Simulation summary

At the HSE level, lithium aluminium amide (space group P2₁/c) shows a theoretical Eg (monolayer) of 4.78 eV.
According to r²SCAN+rVV10 with HSE06 band edges, a Se_Cd center in ZnCdSe₂ (space group Cm) (2a (0, 0, 0)) has a FWHM at 300 K of the luminescence from electron capture by a centre of charge +1 of 0.41 eV.
According to r²SCAN+rVV10, Ta₃Te₂ (space group I4/mmm) has an atomic volume of 22.3 Å^3/atom.
According to r²SCAN with HSE06 band edges, Au vacancy in Ba4AgAuO6 (space group Cmcm) (in the growth that favours it most) has a ΔEf(q = -3) with the Fermi energy at the VBM of 6.61 eV.
According to r²SCAN, TiZrSr₂O₆(110) surface (space group I4/m) (O-terminated, with ZrTiO₂ beneath, from the bulk band edges) has a valence band maximum below the vacuum level of 6.21 eV.
According to r²SCAN, Ga₃Mn(100) surface (space group P4₂/mnm) (terminated by a half layer of Ga, with Mn beneath) has a surface relaxation Δz of the outer Ga atoms (relative to the slab center, outward positive) of -0.97 Å.
At the r²SCAN level, the C_O-Sn_Hf complex in monoclinic hafnium dioxide shows a trap level Et − Ev (4+/2+) of 1.73 eV and a trap level Et − Ev (2+/2−) of 2.14 eV.
According to r²SCAN+rVV10 with HSE06 band edges, a Fe_Ga center in GaYBa₂Te₅ (space group Cmc2₁) has a trap level Et − Ev (0/−) of 0.83 eV and a trap depth Ec − Et (0/−) of 0.25 eV.